CdGaSbS in R3m
functional: r²SCAN+rVV10
computed band gap: 0.52 eV

BaSrCaMoO6 in F-43m
functional: HSE06 hybrid DFT
computed band gap: 3.44 eV

Ti2AsTe2 in R-3m
functional: r²SCAN+rVV10
computed band gap: 0.00 eV

ScSBr in Pmmn
functional: HSE06 hybrid DFT
computed band gap: 3.19 eV